Calculated properties

compound; space group; measured; functional; result
W2FePt; I4/mmm; -; r2SCAN; "interband ε2 (0.5 eV) 91; interband ε2 (0.75 eV) 53; interband ε2 (1 eV) 58; interband ε2 (1.25 eV) 52; interband ε2 (1.5 eV) 43; interband ε2 (2 eV) 28"
type-II clathrate elemental silicon; -; Si (phase not stated): electron mass = 0.19 m_e (light electrons (smaller of two masses)); r2SCAN; mean electron effective mass 0.86 m_e